Computed values

When an O atom (neighbours Ga at 1.93 Å (which has 5 O), In at 2.11 Å (6 O), In at 2.27 Å (6 O)) in amorphous In-Ga-Zn oxide (In:Ga:Zn = 1:4:1) (defect-free, quenched sample 2, 1 eV broadening, energy scale calibrated to ZnO's measured peak) is calculated with r²SCAN with a full core hole (remark: such values missed their lab check; a learned potential made the glass), the location of the 5th of 5 maxima in the O K-edge absorption cross-section is 545.1 eV.

We ran r²SCAN with a full core hole on an O atom (neighbours Ga at 1.84 Å (which has 4 O), In at 2.07 Å (5 O), In at 2.15 Å (5 O)) in low-density a-InGaZnO₄ (ρ = 5.53 g/cm³) (defect-free, quenched sample 6, 1 eV broadening, energy scale calibrated to ZnO's measured peak) (remark: such values missed their lab check; a learned potential made the glass) and found that its location of the 5th of 5 maxima in the O K-edge absorption cross-section is 547.3 eV.